CaLaAlO4 (P212121, No. 19); DFT (r2SCAN); formation energy -3.4 eV per atom
Mn3Si (I4mm); DFT (r2SCAN); formation energy -0.2 eV per atom [experimental value: Mn3Si (Fm-3m): formation enthalpy -137 kJ/mol (298 K)]
FeZn7 (Fm-3m, No. 225); DFT (r2SCAN); formation energy 0.0 eV per atom
Ti2Fe3Ir (P63/mmc, No. 194); DFT (r2SCAN); formation energy -0.4 eV per atom
Mg15CrSi8O32 (C2/m, No. 12); r²SCAN0; formation energy -3.0 eV per atom
Ti4NbO8 (Cm, No. 8); r²SCAN+U+rVV10; formation energy -2.9 eV per atom
Rb2Te3O7 (P-1, No. 2); DFT (r2SCAN); formation energy -1.3 eV per atom
Li3MgAg6 (P21/m, No. 11); DFT (r2SCAN); formation energy -0.1 eV per atom
BaCdAsF (P4/nmm); HSE06+D3; formation energy -2.1 eV per atom
YCu2Te3 (C2/m); r²SCAN+rVV10; formation energy -0.7 eV per atom
Sm3Co2Ge3 (Cmcm, No. 63); DFT (r2SCAN); formation energy -0.7 eV per atom
Y3Ni3Zn (Cmcm); DFT (r2SCAN); formation energy -0.4 eV per atom
Bi2(SeO3)2(SeO4) (C2/c, No. 15); HSEsol; formation energy -1.0 eV per atom
LaRh2Ga2 (P4/nmm); DFT (PBEsol); formation energy -0.8 eV per atom
Ni2Mn3O8 (C2/m, No. 12); DFT (PBEsol); formation energy -1.4 eV per atom
W3B (Cmcm, No. 63); DFT (r2SCAN); formation energy -0.1 eV per atom